[transition-state theory on optB88-vdW//r²SCAN+rVV10] clean Ru(0001) surface, reaction Ru(cymene)(chd) → C16H21Ru* + H* (by C-H scission; Ru(cymene)(chd) = (1,3-cyclohexadiene)(p-cymene)ruthenium) at a full inhibitor layer of bis(dimethylamino)dimethylsilane (bound by SiMe2(NMe2)2 → SiC6H17N2* + ½ H2; 1.9 per nm²), less one molecule per cell,, 1.57 nm² supercell, gas pressure 10 Pa (remark: not checked against measurements; from a constrained structure, not a true saddle; the top may be a constrained point on the way into the layer; with estimated vibrations): Ea(from adsorbed state, 250 °C) in the Arrhenius rate law = 1.07 eV, lg(k/s⁻¹) for the reaction starting from the adsorbed state, 250 °C = 2.0, log10 of the reaction probability at 250 °C = -2.8
[transition-state theory on ωB97M-V//r²SCAN+rVV10] amorphous HfO2 film surface with an areal OH density of 6.7/nm², trimethylgallium adsorbed on a full inhibitor layer of (dimethylamino)trimethylsilane (bound by SiMe3(NMe2) + H* → SiC3H9* + C2H7N; 2.5 per nm²), less one molecule per cell,, lateral cell area: 1.19 nm² (remark: not checked against measurements; one patch of a glass that a learned potential made; with estimated vibrations): Arrhenius activation energy Ea,des for desorption of the intact molecule, T = 250 °C = 1.11 eV, log10 of the molecular desorption rate constant in s⁻¹ at 150 °C = 6.4, log10 of the molecular desorption rate constant in s⁻¹ at 250 °C = 8.9, log10 of the molecular desorption rate constant in s⁻¹ at 350 °C = 10.6
[transition-state theory on HSE06-D3(BJ)//r²SCAN+rVV10] β-Si3N4(0001) with 6.0 OH and 6.0 NH per nm², carrying the product of O-H* + Ru(EtCp)(NC4H4) → O-Ru(EtCp)* + pyrrole, H2 adsorbed, lateral cell area: 1.50 nm² (remark: not checked against measurements; the slab has a lower form): Arrhenius activation energy Ea,des for desorption of the intact molecule, T = 250 °C = 0.54 eV, log10 of the molecular desorption rate constant in s⁻¹ at 150 °C = 8.9, log10 of the molecular desorption rate constant in s⁻¹ at 250 °C = 10.1, log10 of the molecular desorption rate constant in s⁻¹ at 350 °C = 10.9, log10 of the molecular desorption rate constant in s⁻¹ at 450 °C = 11.5
[optB88-vdW//r²SCAN+rVV10] clean (100) surface of TiN, reaction Mo(cht)(CO)3 → Mo(cht)(CO)2* + CO* (and then CO leaves to the gas; Mo(cht)(CO)3 = tricarbonyl(cycloheptatriene)molybdenum) at a full inhibitor layer of pyridine (bound by pyridine → C5H4N* + ½ H2; 4.5 per nm²), less one molecule per cell,, lateral cell area: 1.78 nm² (remark: not checked against measurements; a spectator ligand has slipped on or left its metal; an unconfirmed saddle; its electronic state is in doubt): ΔE‡ (from the adsorbed state) = 1.84 eV
[transition-state theory on r²SCAN+rVV10] pristine cubic TaN(100), distorted, reaction Hf(NMe2)4 → Hf(NMe2)3* + NMe2* (Hf(NMe2)4 = tetrakis(dimethylamido)hafnium) at a full inhibitor layer of ethanol (bound by EtOH → C2H5O* + ½ H2; 7.8 per nm²), 1.54 nm² supercell, gas pressure 10 Pa (remark: not checked against measurements; a structure isn't fully relaxed; from a constrained structure, not a true saddle; its electronic state is in doubt; the final products' energy is unknown; the ideal slab's distortion is peculiar to this cell; the inhibitors move aside, over an unknown barrier; with estimated vibrations): log₁₀ of the net reaction rate per surface site (s⁻¹) at 150 °C, side reactions ignored = -55.1, log₁₀ of the net reaction rate per surface site (s⁻¹) at 250 °C, side reactions ignored = -45.9, log₁₀ of the net reaction rate per surface site (s⁻¹) at 350 °C, side reactions ignored = -39.6
[rev-vdW-DF2//r²SCAN+rVV10] rutile SnO2(110), hydroxylated (terminal OH: 4.7 nm⁻², bridging OH: 4.7 nm⁻²), HfCl4 adsorbed on a full inhibitor layer of (dimethylamino)trimethylsilane (bound by SiMe3(NMe2) + H* → SiC3H9* + C2H7N; 2.3 per nm²), lateral cell area: 1.29 nm² (remark: not checked against measurements; sensitive to the slab's thickness): molecular adsorption energy (negative if bound) = -0.25 eV
[transition-state theory on rev-vdW-DF2//r²SCAN+rVV10] clean W(110) surface, reaction [C4H9S]* + Hf(MeCp)2Me(OMe) → Me* + [C4H9S]Hf(MeCp)2(OMe) (Hf(MeCp)2Me(OMe) = methoxo(methyl)bis(methylcyclopentadienyl)hafnium) at a full inhibitor layer of butanethiol (bound by BuSH → C4H9S* + ½ H2; 6.1 per nm²), 1.48 nm² supercell, gas pressure 10 Pa (remark: not checked against measurements; an inhibitor lifts off the surface, over an unknown barrier; from a constrained structure, not a true saddle; with estimated vibrations): lg(k/s⁻¹) for the reaction starting from the adsorbed state, 250 °C = -75.2
[transition-state theory on r²SCAN+rVV10] clean Cu(111) surface, reaction HfCl4 → HfCl3* + Cl* at a full inhibitor layer of CF3C2H4SH (bound by CF3C2H4SH → C3H4SF3* + ½ H2; 6.1 per nm²), less one molecule per cell,, 1.48 nm² supercell, gas pressure 10 Pa (remark: not checked against measurements; the inhibitors move aside, over an unknown barrier; the product can fall back, so it assumes a further step that takes 1 s; the reference layer relaxed to a lower form; the top may be a constrained point on the way into the layer; with estimated vibrations): log₁₀ of the net reaction rate per surface site (s⁻¹) at 150 °C, side reactions ignored = -23.6, log₁₀ of the net reaction rate per surface site (s⁻¹) at 250 °C, side reactions ignored = -21.4, log₁₀ of the net reaction rate per surface site (s⁻¹) at 350 °C, side reactions ignored = -19.9